According to PET-OMat-S (machine-learned potential), Nb₆Mo₅Rh (space group Immm, orthorhombic) has a lowest optical phonon at the zone centre (negative if imaginary) of 125.8 cm⁻¹.
At the LDA level, the (1 0 0) Fe₄Co₅ surface (space group I4/mmm, tetragonal) (t_film = 8.4 Å) shows a work function of 4.03 eV.
At the HSE06+D3(BJ) level, ZrTaSe₂Te₂ (space group P-3m1, trigonal) shows a density of states within about 0.4 eV of the Fermi level of 0.337 states/eV per atom, a shear modulus (Hill average) of 39.45 GPa, a Young's modulus (Hill average) of 92.73 GPa, an elastic constant C11 of 127.5 GPa, an elastic constant C12 of 23.46 GPa and an elastic constant C13 of 14.97 GPa.
According to r²SCAN, Ir₆Pt₄NiPd (space group P-1, triclinic) has a volume of 14.3 Å³/atom.
According to rev-vdW-DF2, a Sb dopant on a Se site in TiPt₂S₅Se (space group P3m1, trigonal) (site fraction 1/4) (remark: doubtful: it includes the strain energy of another functional's geometry) has a substitution energy of 1.62 eV.
At the LDA level, VN (vanadium mononitride) (space group I4₁md, tetragonal) shows a computed gap between filled and empty levels of 0.000 eV.
At the GGA-PBEsol level, a B dopant on a C site (next to 6 Hf) in Hf₂ZrC₂N (space group P3m1, trigonal) (with 12.5% boron) shows a density of states within about 0.4 eV of the Fermi level of 0.186 states/eV per atom.
Measurements on undoped CuInS2 (chalcopyrite, I-42d) find a band gap of 1.53 eV (300 K). According to r²SCAN, a Ca dopant on a Cu site in chalcopyrite copper indium sulfide (space group I-42d, tetragonal) (site fraction 1/8) has a computed widest gap near the Fermi level of 0.295 eV and a computed gap between filled and empty levels of 0.000 eV.